yttrium oxychloride, freestanding sheet
functional: DFT-PBEsol
conduction band minimum below the vacuum level: 2.30 eV